First-principles data

bismuth gallium selenide BiGa₃Se₆ (space group No. 6)
functional: r2SCAN+D3(BJ)
theoretical density: 5.777 g/cm3
average nearest-neighbor distance: 2.449 Å
cell length a: 6.842 Å
b: 3.880 Å
c: 9.953 Å
conventional-cell β: 104.0 deg

nickel scandium germanide Ni₂ScGe₂ (space group No. 139)
functional: r2SCAN meta-GGA
room-temperature resistivity: 27.2 μΩ-cm

Sc₃PTe₂ (space group No. 139)
functional: DFT (PBEsol)
compression modulus: 71 GPa

strontium ruthenium aluminum oxide Sr₂RuAlO₆ (space group No. 225), (001)-plane biaxial strain: +1.5%
functional: PBEsol+DMFT
remark: not the ground state
maximum dynamically screened moment of a d shell in the paramagnetic state: 2.304 μB
largest instantaneous d-shell moment m_inst: 2.626 μB

CrSn₂ intermetallic (space group No. 180)
functional: r2SCAN meta-GGA
remark: not the ground state
theoretical density: 7.148 g/cm3
average nearest-neighbor distance: 3.078 Å
cell length a: 5.380 Å
c: 8.046 Å
mean Sn-site bond distance (CN = 10): 3.105 Å

cadmium mercury magnesium telluride Cd₂HgMgTe₄ (space group No. 25)
functional: MACE-MPA-0 (machine-learned potential)
average volume per atom: 36.4 Å³ per atom

TlClBr₂ (space group No. 1)
functional: HSE06+D3(BJ)
calculated E_g (direct): 2.739 eV
Hill shear modulus: 6.98 GPa
Young's modulus E in the Hill approximation: 18.17 GPa
ν_H: 0.300

moganite (SiO₂), +1.5% biaxial strain in (010), no Poisson relaxation
functional: r2SCAN meta-GGA
strain-induced change in total energy: 1.570 meV/atom
average in-plane normal stress (+ tensile, − compressive): 1.282 GPa

NbWMoMn (space group Imm2)
functional: r2SCAN meta-GGA
DOS within ~0.4 eV of E_F: 0.442 states/eV per atom

Al₂AgCuC₂O₂Cl₈ (space group No. 1), -1.5% [010] uniaxial strain
functional: rVV10
strain-induced change in total energy: 0.510 meV/atom
longitudinal stress in uniaxial tension (+) or compression (−): -0.470 GPa

cesium zinc arsenide CsZnAs (space group No. 194)
functional: DFT (PBEsol)
wavenumber of the lowest-lying optical phonon at the Brillouin zone centre (negative if imaginary): 41.35 cm^-1

AlCdAsS (space group No. 160)
functional: DFT (PBEsol)
harmonic average of the effective mass of holes over crystal directions: 0.241 m_e
Hill shear modulus: 27.94 GPa
Young's modulus E in the Hill approximation: 73.54 GPa
C11: 108.5 GPa
C12: 45.93 GPa

chalcopyrite GaCuSe₂ (space group No. 122), +1.6% [100] uniaxial strain
functional: HSE06 hybrid DFT
c: 11.04 Å
theoretical density: 5.429 g/cm3
average nearest-neighbor distance: 2.434 Å
smallest first-neighbour distance of selenium: 2.430 Å
first-shell Se bond distance (max.): 2.443 Å
mean strain normal to the load axis: -0.559 %
lab value: unstrained GaCuSe2 (chalcopyrite, I-42d): a = 5.614, c = 11.03 Å (298 K), density = 5.57 g/cm³ (298 K)

L21 AlRu₂Nb, +1.5% [111] uniaxial strain
functional: DFT (PBEsol)
remark: without LO-TO splitting
maximum zone-center phonon frequency (no LO-TO splitting): 310 cm^-1

hafnium titanium rhodium antimonide Hf₃TiRh₄Sb₄ (space group No. 215)
functional: rSCAN
average volume per atom: 20.1 Å³ per atom

potassium thorium bromide K₂ThBr₆ (space group No. 162), +2% [11-20] uniaxial strain
functional: HSEsol
calculated E_g (direct): 5.636 eV